DFT results

Formula; Case; Method; Remark; Result
an N dangling bond (backed by three Ga) near the interface of SiO2 on the polar faces of Al0.25Ga0.75N; 1.0 Å into the Al0.25Ga0.75N from interface 2, the N face, (000-1), of Al0.25Ga0.75N against SiO2, total charge 0, reaction: N-H + H′2 → N-H′ + HH′; DFT (r2SCAN); "one path at one site in one model; not checked against measurements"; "relative energy of the initial configuration (zero: neutral passivated defect alone + gaseous H2) -0.03 eV; energy of the transition state with respect to a lone neutral passivated site and a free H2 molecule 3.38 eV; product-state energy referenced to the isolated neutral passivated defect and gaseous H2 -0.03 eV"
a Ge dangling bond (backed by two O and one Ge) near the interface of GeO2 on Ge(001) (model 2); 1.1 Å into the amorphous GeO2 from interface 1, total charge 0, reaction: Ge-H + H′2 → Ge-H′ + HH′; RPBE; "one path at one site in one model; not checked against measurements"; "relative energy of the initial configuration (zero: neutral passivated defect alone + gaseous H2) 0.38 eV; energy of the transition state with respect to a lone neutral passivated site and a free H2 molecule 3.08 eV; product-state energy referenced to the isolated neutral passivated defect and gaseous H2 0.95 eV"
N-Si2 dangling bond near the polar Al0.25Ga0.75N/Si3N4 interfaces; 4.8 Å into the amorphous Si3N4 from interface 2, the N face, (000-1), of Al0.25Ga0.75N against Si3N4, total charge 0, reaction: N-H + H′2 → N-H′ + HH′; r2SCAN+rVV10; "one path at one site in one model; not checked against measurements"; "relative energy of the initial configuration (zero: neutral passivated defect alone + gaseous H2) 0.49 eV; product-state energy referenced to the isolated neutral passivated defect and gaseous H2 0.49 eV"
Ga DB (As_2O back-bonded) near Al2O3/In0.5Ga0.5As(001) with cation termination; 0.5 Å into the In0.5Ga0.5As from interface 2, the lower cation-terminated (001) face of In0.5Ga0.5As against Al2O3, total charge 0, reaction: among the atoms of Ga-H + H′2, a step that breaks In-H and H-H and forms Ga-H, In-O and H-H; RPBE; "one path at one site in one model; the reactants have a lower arrangement; not checked against measurements"; relative energy of the initial configuration (zero: neutral passivated defect alone + gaseous H2) 0.78 eV
an O dangling bond (backed by three Hf) near the interface of amorphous HfO2 on monolayer MoS2; 1.4 Å into the amorphous HfO2 from interface 2, total charge 0, reaction: O-H + H′2 → O-H′ + HH′; HISS; "one path at one site in one model; not checked against measurements"; "relative energy of the initial configuration (zero: neutral passivated defect alone + gaseous H2) 0.42 eV; product-state energy referenced to the isolated neutral passivated defect and gaseous H2 0.42 eV"
O dangling bond (backed by one Si) near the interface of SiO2 on Si0.75Ge0.25(110) strained to Si; 5.7 Å into the amorphous SiO2 from interface 1, total charge 0, reaction: O-H + H′2 → O-H′ + HH′; hybrid DFT (HSE06); "one path at one site in one model; this method missed its lab check"; "relative energy of the initial configuration (zero: neutral passivated defect alone + gaseous H2) 0.09 eV; energy of the transition state with respect to a lone neutral passivated site and a free H2 molecule 2.89 eV; product-state energy referenced to the isolated neutral passivated defect and gaseous H2 0.09 eV"